Compound; System; Method; Remark; EB(F 1s) (adsorbate-free surface E_vac = 0, calibrated to one experimental line) [eV]
amorphous HfO2 with 6.7 F per nm²; "surface F atom (bonded to Hf; accepting an H bond from O; 1.7 Å below the adsorbate-free surface's top heavy atom) beside intact adsorbed H2O2, coverage 0.84 per nm²"; r2SCAN ΔSCF on r2SCAN+rVV10 geometries; "its lab check passed, but had no case like this; one small patch, and a learned potential made the glass; the surface is metastable, as it has a lower form; a bond of the surface opens"; 690.98